First-principles data

Crystal  Symmetry  Theory  Computed band gap [eV]
K2MnF4 (dipotassium manganese tetrafluoride)  I4/mmm  HSE06  4.78